DFT results

Within r²SCAN, H at an interstitial site in low-density amorphous InGaZnO4, ρ = 5.24 g cm⁻³ (mean over sites, Fermi level at the conduction band minimum, against ½H2) (remark: a learned potential made the glass; not checked against measurements; some of its traps are shallow in r2SCAN, and may ionise in a larger cell) is found to have a formation energy in charge state -1 of 0.41 eV.